When GeSi3C3Sn (space group Pmm2, no. 25) is calculated with SCAN, the D(E) averaged from about 0.2 eV below to about 0.2 eV above E_F is 0.162 states/eV per atom.

When zirconium dialuminide (space group P6/mmm, no. 191) is calculated with PBEsol, the density ρ is 4.548 g/cc, the nearest-neighbor distance averaged over all atoms is 2.689 Å, the a-axis lattice constant is 4.395 Å, the c-axis lattice parameter is 3.169 Å and the average distance from the Al site to its 3 nearest neighbors is 2.538 Å. Experimentally, ZrAl2 (C14, MgZn2 type Laves phase, P63/mmc) has a density of 4.56 g/cm³ (calculated from X-ray cell).

We ran PBEsol on SrMgIrGa (space group R3m) (on the lattice of SrMgNiGa) (remark: doubtful) and found that its average Fermi velocity is 4.657 10⁵ m/s.

We ran HSE06+BSE on ordered Ga0.25Al0.75N (space group C2/m, no. 12) and found that its index of refraction n at a wavelength of 589 nm accounting for electron-hole attraction is 2.404.

We ran r2SCAN+SOC on plattnerite (lead dioxide) (+1% (110) biaxial strain) and found that its strain energy per atom is 3.296 meV/atom and its mean in-plane normal stress in the tension-positive convention is 3.665 GPa.

When ZrTi2Cu (space group P4/mmm) is calculated with r²SCAN, the average volume per atom is 17 Å³ per atom.

We ran PBEsol on RbLi2SbBr6 (space group R-3, no. 148) (-1.6% (0001) biaxial strain) and found that its average volume per atom is 33 Å³ per atom.

When HfSi2GeO8 (space group Cmm2, no. 35) is calculated with LMBJ, the electron effective mass is 0.47 m0.

We ran MS-PBEl on ordered Ba0.75Sr0.25GaSi (space group P-6m2, no. 187) (under uniaxial strain of -2.25% in the [0001] direction) and found that its D(E) averaged from about 0.4 eV below to about 0.4 eV above E_F is 0.432 states/eV per atom, its strain energy per atom is 3.531 meV/atom and its uniaxial stress (tension positive) is -1.874 GPa.

When Rh2PdZn3 (space group P4/mmm) (at 4 GPa) is calculated with PBEsol, the average volume per atom is 13 Å³ per atom.

When Cs2AcLaSeS3 (space group Pm) is calculated with B3PW91 (remark: doubtful: it includes the strain energy of another functional's geometry), the ΔH_mix relative to Cs2AcLaS4 (P2/m) and Cs2AcLaSe4 (P2/m) is 1.585 meV/atom.

We ran PBEsol on Co4SbAs3S4 (space group P1, no. 1) and found that its incompressibility is 153 GPa.

We ran r²SCAN on Y3Ru2In (space group P4/mmm) (-1% biaxial strain in the (110) plane) (remark: without LO-TO splitting) and found that its highest phonon wavenumber at q = 0 (without LO–TO splitting) is 219 1/cm.

We ran PBEsol on ZnGePAs (space group Cc, no. 9) (remark: doubtful) and found that its low-frequency dielectric constant is 16.

When Mg2CdZnO4 (space group R-3m) is calculated with LDA, the average volume per atom is 10 Å³ per atom.

We ran optB88-vdW on ordered LuInSe2.5S0.5 (space group Cm, no. 8) and found that its formation enthalpy is -1.2 eV/atom.

We ran PBEsol on V4Ru6ZnIn (space group I4/mmm) and found that its average volume per atom is 14 Å³ per atom.

When La2YLuO6 (space group P21/c, no. 14) is calculated with PBEsol, the Debye temperature from elastic constants is 415.3 K.

We ran GW (G0W0 from r2SCAN) on BaHfBi2O8 (space group C2/m, no. 12) and found that its calculated E_g is 2.0 eV.

We ran HSE06 on LaCa (space group R-3m, no. 166) (remark: doubtful: it includes the strain energy of another functional's geometry) and found that its formation enthalpy is 0.1 eV/atom.

We ran SevenNet-l3i5 (machine-learned potential) on MnAg2 (space group P4/nmm, no. 129) (at the lattice parameters of TiAg2) and found that its softest optical mode frequency at q = 0 (negative if unstable) is 55.67 1/cm.

We ran PBEsol on Mg4Zn2S3Se3 (space group P3m1, no. 156) and found that its average volume per atom is 23 Å³ per atom.

When MgAgTe2 (space group Amm2) is calculated with PET-MAD-S 1.6 (machine-learned potential), the formation enthalpy is -0.5 eV/atom.

When IrIn6 (space group P4/mmm, no. 123) (-3% biaxial strain parallel to (001), zero out-of-plane strain) is calculated with PBEsol, the softest optical mode frequency at q = 0 (negative if unstable) is 33.06 1/cm.